Q: What does r2SCAN give for a Hf4BN3(100) slab (No. 221) (Hf2N2 termination above Hf2BN and, on the other side, Hf2BN termination above Hf2N2)?
A: The mean surface energy is 1.68 J/m² and the mean tensile surface stress averaged over directions is 3.6 N/m.

Q: What does r2SCAN give for the (100) surface of CrPd5As (P4/mmm) (ending in CrPd2 over Pd3As and, on the other side, ending in Pd3As over CrPd2)?
A: The mean surface energy is 1.49 J/m² and the mean tensile surface stress averaged over directions is 1.4 N/m.

Q: What does r2SCAN+rVV10 give for a Cu3NbTe3Se(10-11) slab (No. 160) (half a layer of Cu termination above Te and, on the other side, half a layer of Cu termination above 2 Te)?
A: The mean surface energy is 0.57 J/m² and the mean tensile surface stress averaged over directions is 0.0 N/m.

Task: estimate the r2SCAN result for an Au2NbVS4(0001) slab (No. 187) (S termination above Nb and, on the other side, Au termination above S and V).
Answer: mean surface energy 0.86 J/m² and mean tensile surface stress averaged over directions 0.3 N/m

Task: estimate the r2SCAN result for a Ta5S8(10-11) slab (No. 194) (half a layer of S termination above Ta, 2 S, 2 S and 4 Ta and, on the other side, half a layer of S termination above 2 S and 4 Ta).
Answer: mean surface energy 1.19 J/m² and mean tensile surface stress averaged over directions 1.0 N/m

Task: estimate the r2SCAN result for a CoRu3(10-11) slab (No. 187) (Co termination above Ru and, on the other side, Ru termination above Ru and Ru).
Answer: mean surface energy 2.90 J/m² and mean tensile surface stress averaged over directions 1.7 N/m

Q: What does r2SCAN give for a Sr3Rh8B6(111) slab (No. 69) (half a layer of Rh termination above Sr and, on the other side, half a layer of Rh termination above B and Sr)?
A: The mean surface energy is 1.70 J/m² and the mean tensile surface stress averaged over directions is 1.6 N/m.

Task: estimate the r2SCAN result for the (100) surface of Y2MgFeC (P4/mmm) (ending in YMg over YFeC and, on the other side, ending in YFeC over YMg).
Answer: mean surface energy 1.07 J/m² and mean tensile surface stress averaged over directions 1.4 N/m